Simulation summary

compound, space group, case, theory, longest distance from Si to its first shell of neighbours [Å], mean transverse strain [%]
Ge₂SiC, Cm, +1.5% uniaxial strain parallel to [001], DFT-r2SCAN, 2.446, -0.306